First-principles data

r²SCAN run on Sc₅Pt₃ intermetallic (space group P6₃/mcm, #193), (112̄2)-oriented surface finished: work function φ = 3.49 eV